First-principles data

According to r2SCAN+rVV10, trimethylaluminum (TMA) adsorbed on clean Rh(111) (coverage 1.01 per nm², intact) has a min. d(Al–Rh), adsorbate Al to surface Rh of 2.46 Å, a min. d(C–Rh), adsorbate C to surface Rh of 2.15 Å, a largest-magnitude change in Al-C bond length on adsorption (signed) of 0.345 Å and a largest-magnitude change in C-H bond length on adsorption (signed) of 0.010 Å.